Computed values

DFT-HSE06 predicts that a near-interface N dangling bond in Al2O3/Al0.25Ga0.75N(0001) with two N-Ga back bonds and one N-Al back bond (1.1 Å into the Al0.25Ga0.75N from interface 2, the N face, (000-1), of Al0.25Ga0.75N against Al2O3, total charge 0, reaction: N• + H2 → N-H + H) (remark: one path at one site in one model; not checked against measurements) has a final-state energy relative to the isolated neutral dangling bond and gas-phase H2 of 0.24 eV and a total-energy change from separated reactants to separated products of -0.28 eV. DFT-HSE06 gives an N dangling bond (backed by two Si) near the interface of Si3N4 on the polar faces of Al0.25Ga0.75N (3.3 Å into the amorphous Si3N4 from interface 2, the N face, (000-1), of Al0.25Ga0.75N against Si3N4, total charge 0, reaction: N• + H2 → N-H + H) (remark: one path at one site in one model; the released atom ends up bonded, not free; an end point may not be fully relaxed; the path dips below its end; not checked against measurements) a final-state energy relative to the isolated neutral dangling bond and gas-phase H2 of -0.92 eV. DFT-r2SCAN gives a Si dangling bond (backed by two Si and one O) near the interface of HfSiO4 on Si(001) (0.7 Å into the Si from interface 1, the upper (001) face of Si against HfSiO4, total charge 0, reaction: Si• + H2 → Si-H + H) (remark: one path at one site in one model; the released atom ends up bonded, not free; the products have a lower arrangement; the same calculation in HSE06 missed its lab check) a final-state energy relative to the isolated neutral dangling bond and gas-phase H2 of 0.03 eV. RPBE predicts that a threefold-coordinated Ge atom with one dangling bond and three Ge neighbours, near the interface between GeO2 and Ge(001) (0.9 Å into the Ge from interface 1, total charge 0, reaction: Ge• + H2 → Ge-H + H) (remark: one path at one site in one model; the end is hardly a minimum; not checked against measurements) has a final-state energy relative to the isolated neutral dangling bond and gas-phase H2 of 2.05 eV. DFT-HSE06 gives the •Si≡O3 defect near the SiO2/Si(110) interface (4.3 Å into the amorphous SiO2 from interface 2, total charge 0, reaction: Si• + H2 → Si-H + H) (remark: one path at one site in one model; the products have a lower arrangement; this method missed its lab check) a final-state energy relative to the isolated neutral dangling bond and gas-phase H2 of 0.53 eV. RPBE predicts that a Ga DB (As_2O back-bonded) near Al2O3/In0.5Ga0.5As(001) with cation termination (0.5 Å into the In0.5Ga0.5As from interface 2, the lower cation-terminated (001) face of In0.5Ga0.5As against Al2O3, total charge 0, reaction: Ga• + H2 → Ga-H + H) (remark: one path at one site in one model; the released atom ends up bonded, not free; the end is hardly a minimum; not checked against measurements) has a final-state energy relative to the isolated neutral dangling bond and gas-phase H2 of 1.40 eV.